Simulation summary

Ti<sub>2</sub>WGe<sub>2</sub> (P4/mbm) | optB88-vdW | volume per atom: 16 Å³/atom